First-principles data

Within r2SCAN+rVV10, an N atom (in C11H24N3Zr; bonded to H, 2 C and Zr; donating an H bond to O) of reacted ZrCp(NMe2)3 (turned into C11H24N3Zr (with H from the slab, on Ga and O)) on amorphous InGaZnO4 with a surface OH density of 6.9 nm⁻² (at a coverage of 0.86/nm²) (remark: one small patch, and a learned potential made the glass; the surface is metastable, as it has a lower form; other products may be lower) is found to have a bond distance R(N–H) of 1.07 Å, a bond distance R(N–C) of 1.48 Å, a bond distance R(N–Zr) of 2.33 Å, a H···A contact length of the donated hydrogen bond (A = O) of 1.59 Å and a height above the topmost non-hydrogen atom of the adsorbate-free surface of 0.9 Å.